DFT results

| compound | symmetry | case | functional | remark | formation energy relative to that of interstitial O next to a vacancy of Al, vacancy on the 2d Al site [eV] |
|---|---|---|---|---|---|
| trigonal intermetallic Pd2Al3 | P-3m1, trigonal | O at a vacancy of Pd near Pd on Al's site, substituting one 2d Al atom | RPBE | not checked against measurements | -0.52 |